A Ge dopant on a Zr site (Ge_Zr) in zirconia (space group P42/nmc) was studied in r2SCAN meta-GGA (remark: this charge state isn't settled), where its nearest-neighbor Ge-O distance (charge state +4) equals 1.82 angstrom, its Ge dopant offset from the lattice site at q = +4 equals 0.05 angstrom, its nearest-neighbor Ge-O distance (charge state +2) equals 1.81 angstrom and its Ge dopant offset from the lattice site at q = +2 equals 0.05 angstrom.
near-interface oxygen vacancy in a-Al2O3/a-In3GaZn2O8 (a-In3GaZn2O8 side, 0.1 Å from interface 1, local coordination 1 Al + 1 Ga + 1 In) was studied in TASK (remark: one site in one model; one charge is only metastable; the glass itself may hold the carrier; a lower structure may be missing; the same calculation in HSE06 missed its lab check), where its (+2/0) charge transition level above the VBM of amorphous In3GaZn2O8 equals 2.41 eV.
a single layer of SnS-type GeSe (+2% zigzag strain, transverse lattice parameter fixed, optimized from a polar starting geometry) was studied in DFT-LDA (remark: not checked against measurements), where its absolute VBM position (referenced to the vacuum above) equals -4.659 eV and its conduction band edge with respect to the vacuum level above the slab equals -3.741 eV.
Within r2SCAN meta-GGA, an O atom (bonded to 2 In and 2 Zn; 2.71 Å from the defect) at interstitial H (charge -1; as H on metal; nearest metals In at 1.8 Å, In at 2.3 Å, Zn at 2.4 Å, Zn at 3.0 Å and Zn at 3.1 Å) in amorphous In-Ga-Zn oxide (In:Ga:Zn = 2:1:1) (remark: not checked against measurements; a learned potential made the glass; usually not the lowest form at this charge; without the cell's charged background, about 0.2 eV higher per unit of positive charge; with the core hole its sign may differ) is found to have an initial-state O 1s core-level binding energy shift relative to the O average in the defect-free film of 0.06 eV and an initial-state ΔBE(O 1s) vs. the same atom without the defect of -0.02 eV.